crystal	space group	functional	result
Ag2ZnGa2	Cmc21	r2SCAN meta-GGA	interband ε2 (0.5 eV) 105; interband ε2 (0.75 eV) 76; interband ε2 (1 eV) 56; interband ε2 (1.25 eV) 44; interband ε2 (1.5 eV) 34; interband ε2 (2 eV) 23
IrRuYGe2	No. 119	r2SCAN meta-GGA	interband ε2 (3 eV) 11; interband ε2 (5 eV) 9.3
Bi2AgPtBa	No. 129	r2SCAN+rVV10	interband ε2 (0.5 eV) 42; interband ε2 (0.75 eV) 36; interband ε2 (1 eV) 23; interband ε2 (1.25 eV) 18; interband ε2 (1.5 eV) 17; interband ε2 (2 eV) 11
InZn4Ag4	No. 139	r2SCAN meta-GGA	interband ε2 (3 eV) 8.7; interband ε2 (5 eV) 3.0
GaPtLa	No. 62	r2SCAN meta-GGA	interband ε2 (3 eV) 11; interband ε2 (5 eV) 9.5
AlPt7Ca2P3	No. 119	r2SCAN meta-GGA	interband ε2 (0.5 eV) 34; interband ε2 (0.75 eV) 26; interband ε2 (1 eV) 35; interband ε2 (1.25 eV) 34; interband ε2 (1.5 eV) 34; interband ε2 (2 eV) 22
SrYMgIn	P4mm	r2SCAN meta-GGA	interband ε2 (0.5 eV) 33; interband ε2 (0.75 eV) 35; interband ε2 (1 eV) 36; interband ε2 (1.25 eV) 25; interband ε2 (1.5 eV) 22; interband ε2 (2 eV) 15
BeRu3U2	No. 166	r2SCAN meta-GGA	interband ε2 (3 eV) 25; interband ε2 (5 eV) 12
Mo3CrB4	Amm2	r2SCAN meta-GGA	interband ε2 (3 eV) 14; interband ε2 (5 eV) 15
La5Se5S2	No. 12	r2SCAN+rVV10	interband ε2 (0.5 eV) 4.8; interband ε2 (0.75 eV) 4.0; interband ε2 (1 eV) 3.4; interband ε2 (1.25 eV) 1.3; interband ε2 (1.5 eV) 0.58; interband ε2 (2 eV) 0.71
Mg3Pt4In	I4/mmm	r2SCAN meta-GGA	interband ε2 (3 eV) 12; interband ε2 (5 eV) 5.9
Rh4Ni2Sc2P	No. 139	r2SCAN meta-GGA	interband ε2 (3 eV) 15; interband ε2 (5 eV) 8.8
AgPt2Se4	Fd-3m	r2SCAN meta-GGA	interband ε2 (3 eV) 11; interband ε2 (5 eV) 4.6
PdRuZr2	No. 123	r2SCAN meta-GGA	interband ε2 (0.5 eV) 65; interband ε2 (0.75 eV) 37; interband ε2 (1 eV) 34; interband ε2 (1.25 eV) 23; interband ε2 (1.5 eV) 16; interband ε2 (2 eV) 17
ordered TiTa0.5Nb0.5	No. 63	r2SCAN meta-GGA	interband ε2 (3 eV) 16; interband ε2 (5 eV) 13
Ca2PtAu3Al4	P-4m2	r2SCAN meta-GGA	interband ε2 (3 eV) 6.0; interband ε2 (5 eV) 5.6
Mg3Pt12Ga	P4/mmm	r2SCAN meta-GGA	interband ε2 (3 eV) 13; interband ε2 (5 eV) 5.9
TiNi2Si3	I4/mmm	r2SCAN meta-GGA	interband ε2 (0.5 eV) 41; interband ε2 (0.75 eV) 27; interband ε2 (1 eV) 23; interband ε2 (1.25 eV) 26; interband ε2 (1.5 eV) 29; interband ε2 (2 eV) 22
ordered Hf1.5Zr0.5Ru	No. 123	r2SCAN meta-GGA	interband ε2 (3 eV) 14; interband ε2 (5 eV) 13
Ho5NiPb3	P63/mcm	r2SCAN meta-GGA	interband ε2 (0.5 eV) 53; interband ε2 (0.75 eV) 38; interband ε2 (1 eV) 24; interband ε2 (1.25 eV) 19; interband ε2 (1.5 eV) 19; interband ε2 (2 eV) 16
Tl3Lu5	No. 193	r2SCAN meta-GGA	interband ε2 (0.5 eV) 46; interband ε2 (0.75 eV) 37; interband ε2 (1 eV) 28; interband ε2 (1.25 eV) 26; interband ε2 (1.5 eV) 25; interband ε2 (2 eV) 18
purple plague (AuAl2)	-	r2SCAN meta-GGA	interband ε2 (0.5 eV) 39; interband ε2 (0.75 eV) 11; interband ε2 (1 eV) 4.6; interband ε2 (1.25 eV) 2.7; interband ε2 (1.5 eV) 1.8; interband ε2 (2 eV) 1.3
Au2Cu3Sc4	No. 12	r2SCAN meta-GGA	interband ε2 (3 eV) 9.9; interband ε2 (5 eV) 8.0
AlZn2Sc	No. 123	r2SCAN meta-GGA	interband ε2 (3 eV) 13; interband ε2 (5 eV) 11